Compound & Symmetry & Case & Theory & Remark & Result \\
\hline
BN & F-43m & O on N's site at the coherent twin boundary on (111), a rotation twin, charge +1 & r2SCAN & not checked against measurements & dopant segregation energy at the site closest to the fault plane, taken from the side of the polar fault with the lower dopant energy, negative values meaning segregation is favored -0.028 eV \\
methylated a-SiO₂ slab modeling SiOCH, bearing 2.8 Si-CH₃ groups and 1.4 OH groups per nm² & - & benzotriazole adsorbed, 1.45 nm² supercell & HSE06-D3(BJ)//r2SCAN+rVV10 & not checked against measurements; one patch of a glass that a learned potential made; the slab may have a lower form & energy change on adsorption of the intact molecule (negative if bound) -1.02 eV \\
gaseous BiF2⁺ & - & singlet, cation of: bismuth difluoride & ωB97X-D3(BJ) & - & Hirshfeld charge of the bismuth atom 1.36 e; partial charge per F atom (Hirshfeld) -0.18 e \\
bond cleavage in CH₂NH₂* yielding CH₂* and NH₂* on a hexagonal MoSi₂(101̄1) surface terminated by Si atoms & - & - & harmonic transition-state theory on RPBE//rev-vdW-DF2 & the surface itself rearranges & log10(k1/s⁻¹), forward step, T = 200 °C 3.2; log10(k1/s⁻¹), forward step, T = 300 °C 5.1; log10(k1/s⁻¹), forward step, T = 400 °C 6.4 \\
ordered Hf₀.₅Zr₀.₅O₂ & No. 7 & C incorporated on the O sublattice (CO), polar o-phase, (001) planes stacked Hf/Zr/Hf/Zr, q = -2, O site with 2 × d(Hf–O) of 2.12–2.24 Å and 2 × d(Zr–O) of 2.15–2.26 Å & r2SCAN & such values missed their lab check & initial-state O 1s core-level binding energy shift relative to the pristine crystal for an atom 3.4 Å from the defect center -0.31 eV; initial-state O 1s ΔBE referenced to the defect-free host (1 atom, distance to defect center 3.6 Å, algebraic minimum over 2 nonequivalent sites at that distance) -0.34 eV; initial-state chemical shift of the oxygen 1s binding energy, referenced to the perfect lattice, for the atom with the higher value of 2 distinct kinds lying 3.6 Å from the centre of the defect -0.23 eV; initial-state O 1s core-level binding energy shift relative to the pristine crystal for an atom 3.7 Å from the defect center -0.42 eV; initial-state O 1s core-level binding energy shift relative to the pristine crystal for an atom 4.2 Å from the defect center -0.44 eV; initial-state O 1s core-level binding energy shift relative to the pristine crystal for an atom 4.3 Å from the defect center -0.43 eV \\
amorphous InGaZnO₄ with a low mass density of 5.24 g cm⁻³ & - & In atom (bonded to 6 O; 3.45 Å from the defect) at an O vacancy holding one H (charge -1; as H on metal; the missing O was bonded to 2 In and 2 Zn; nearest metals In at 1.7 Å, Zn at 1.8 Å, In at 2.1 Å, Zn at 2.3 Å and Ga at 3.4 Å) & r2SCAN & such values missed their lab check, which had only other elements; a learned potential made the glass; it may ionize in a larger cell; metals trap two of the electrons, and in HSE06 such forms are almost never as stable as charge +1; the sign means little, as η is near 1 & ¹¹⁵In quadrupolar coupling constant C_Q 100 MHz; electric-field-gradient (EFG) asymmetry η 0.95 \\
C & Fd-3m & F on C's site, charge +2, 1 unpaired electron, no free-carrier scattering & HSE06 (partly with r2SCAN force constants) + T-matrix and Boltzmann transport & the same calculation in r2SCAN missed its lab check on dopants that give free carriers; leaves out scattering by the defect's spin or reorientation; from a small supercell, whose images affect the defect strongly & defect density threshold for 10% suppression of κph at T = 300 K 1.4e+18 cm^-3; defect density threshold for 50% suppression of κph at T = 300 K 2e+19 cm^-3 \\
slab of orthorhombic Hf₀.₅Zr₀.₅O₂ between the (001) faces of two tungsten electrodes, with a further 6.0 O atoms per square nanometre & - & O atom (bonded to 2 Hf at 2.03 to 2.12 Å and 1 Zr at 2.21 Å; 4.6 Å into the orthorhombic Hf0.5Zr0.5O2 from the electrode's outer plane that the polarization points towards) in a stack & r2SCAN ΔSCF & atoms' shifts narrowly missed their lab check; one small model of the interface; the stack has a lower, rebuilt form; the shift's zero is unsure by a few tenths of an eV & shift in oxygen 1s binding energy from the average for orthorhombic-phase Hf₀.₅Zr₀.₅O₂ lying 3 to 5.5 Å from the metal electrode -0.27 eV \\